Simulation summary

Within DFT-PBEsol, a (001) thin film of Pd (about 14 Å thick, with rhodium in place of the outermost palladium) is found to have a density of states N(E) averaged over approximately E$_{F}$ ± 0.2 eV of 2.212 states/eV per atom.
Within DFT (r2SCAN), an Au$_{2}$La(10-11) slab (P6/mmm, No. 191) (10.8 Å slab) is found to have a density of states N(E) averaged over approximately E$_{F}$ ± 0.2 eV of 0.739 states/eV per atom.